Calculated properties

| Compound | Space group | System | Method | Remark | Result |
|---|---|---|---|---|---|
| ZrAgGe | I4/mmm | using the ZrCuGe cell parameters | DFT-HSE06 | - | DOS within ~0.2 eV of EF 0.206 states/eV per atom |
| PdCuSn6 | R-3 | - | r²SCAN+rVV10 | - | DOS within ~0.2 eV of EF 0.388 states/eV per atom |
| SbAl4PAs4 | Imm2 | at 6 GPa | mBEEF | - | DOS within ~0.2 eV of EF 0.262 states/eV per atom |
| Sr2NiCu | P63/mmc | - | DFT-PBEsol | - | DOS within ~0.2 eV of EF 0.753 states/eV per atom; Hill shear modulus 11.03 GPa; Young's modulus (Voigt–Reuss–Hill average) 29.04 GPa; C11 63.44 GPa; C12 26.05 GPa; C13 10.93 GPa |
| Y2GaAl4Si | Amm2 | +0.75% biaxial strain in the (001) plane | OFR2 | - | DOS within ~0.2 eV of EF 0.245 states/eV per atom |
| CoCuAl2 | I4/mmm | [110] axis strained uniaxially by +2% | LAK | - | DOS within ~0.2 eV of EF 0.476 states/eV per atom |
| SnPd2Te3Se3 | P3m1 | - | BEEF-vdW | - | DOS within ~0.2 eV of EF 0.469 states/eV per atom |
| PuGa2 | P6/mmm | under biaxial strain of +2.25% in the (11-20) plane, other dimensions fixed | DFT-PBEsol | - | DOS within ~0.2 eV of EF 2.074 states/eV per atom; average band velocity magnitude at EF 1.379 10⁵ m/s; spin polarisation in the vicinity of the Fermi level 70.33 %; largest local spin magnetic moment μ_spin 5.261 μB; elastic strain energy 9.236 meV/atom; half-trace of the in-plane stress tensor (compression negative) 3.667 GPa |
| RhCo4Ga5 | P4/mmm | +1% uniaxial strain along [001] | DFT-r2SCAN | - | DOS within ~0.2 eV of EF 0.414 states/eV per atom; spin polarisation in the vicinity of the Fermi level 31.57 %; largest local spin magnetic moment μ_spin 0.647 μB |
| Nb2Ta4Mo3 | P-3m1 | using the Nb2W4Mo3 cell parameters | DFT-r2SCAN | - | DOS within ~0.2 eV of EF 0.835 states/eV per atom |
| Sc3CoAg2 | P4/mmm | +1.5% isotropic strain within the (001) plane | LAK | - | DOS within ~0.2 eV of EF 0.580 states/eV per atom; spin polarisation in the vicinity of the Fermi level 13.69 %; largest local spin magnetic moment μ_spin 1.489 μB |
| Pt2PdNiSi4 | Pm | - | BLYP | - | DOS within ~0.2 eV of EF 0.316 states/eV per atom |
| Sr2AgBi | P4/mmm | started as P4/mmm (form 2) | DFT-PBEsol | - | DOS within ~0.2 eV of EF 0.332 states/eV per atom; average band velocity magnitude at EF 5.362 10⁵ m/s; E − E(P4/mmm, form 1) -46.38 meV/atom |
| Ca2MgHgBi4 | I-4m2 | - | DFT-r2SCAN | doubtful: the k-mesh, or the interpolation on it, may be too coarse | DOS within ~0.2 eV of EF 0.152 states/eV per atom |
| AuCu2Sn4 | C2/m | - | vdW-DF-cx | - | DOS within ~0.2 eV of EF 0.373 states/eV per atom |
| Sr2Ag2PSb | P-6m2 | at 1 GPa | DFT-PBEsol | - | DOS within ~0.2 eV of EF 0.067 states/eV per atom |
| BaSrAu3Al4As | Pmm2 | - | DFT (LDA) | - | DOS within ~0.2 eV of EF 0.485 states/eV per atom |
| NbMoCo4 | F-43m | - | DFT-PBEsol | - | DOS within ~0.2 eV of EF 1.804 states/eV per atom |
| WAl8 | I4/mmm | +1% biaxial strain in the (001) plane | MN12-L | - | DOS within ~0.2 eV of EF 0.457 states/eV per atom |
| Nb4W2AgCu | R-3m | - | DFT-HSE06 | - | DOS within ~0.2 eV of EF 0.637 states/eV per atom |
| LaPd6Sb | P4/mmm | - | OFR2 | - | DOS within ~0.2 eV of EF 0.315 states/eV per atom |
| Ba2WInO6 | Fm-3m | - | HLE17 | doubtful: the average over energy may be far from the value at the Fermi level itself, and can even change the other way | DOS within ~0.2 eV of EF 0.894 states/eV per atom |
| Tl2CuCl2Br2 | I4/mmm | under biaxial strain of +2% in the (110) plane, other dimensions fixed | DFT-PBEsol | - | DOS within ~0.2 eV of EF 0.486 states/eV per atom; elastic strain energy 3.810 meV/atom; half-trace of the in-plane stress tensor (compression negative) 1.154 GPa |
| RhPtAl2 | P4/mmm | - | vdW-DF2 | - | DOS within ~0.2 eV of EF 0.344 states/eV per atom; average band velocity magnitude at EF 6.811 10⁵ m/s; Hill shear modulus 58.17 GPa; Young's modulus (Voigt–Reuss–Hill average) 155.5 GPa; C11 226.3 GPa; C12 120.4 GPa |
| YZr2Au3 | P4/mmm | - | DFT-r2SCAN | - | DOS within ~0.2 eV of EF 0.992 states/eV per atom |
| Nb6NiBi2 | P-62m | using the Mn6NiBi2 cell parameters | DFT-r2SCAN | - | DOS within ~0.2 eV of EF 0.805 states/eV per atom |
| Pb4HgTe5 | I4/mmm | - | DFT-r2SCAN | doubtful: the average over energy may be far from the value at the Fermi level itself, and can even change the other way | DOS within ~0.2 eV of EF 0.142 states/eV per atom |
| HfCu4Zn | F-43m | -1.5% uniaxial strain along [110], other dimensions held | MS-PBEl | - | DOS within ~0.2 eV of EF 0.181 states/eV per atom |
| CoCr2Se4 | C2/m | - | vdW-DF-C09 | - | DOS within ~0.2 eV of EF 0.458 states/eV per atom; spin polarisation in the vicinity of the Fermi level 42.55 %; largest local spin magnetic moment μ_spin 3.060 μB |
| AlB3N2P2 | Pmm2 | - | r²SCAN-L | - | DOS within ~0.2 eV of EF 0.165 states/eV per atom |
| Ta2Co3Al3 | P4mm | - | DFT-HSE06 | - | DOS within ~0.2 eV of EF 0.352 states/eV per atom |
| Sn3TeS3Se2 | P3m1 | - | rev-vdW-DF2 | - | DOS within ~0.2 eV of EF 0.194 states/eV per atom |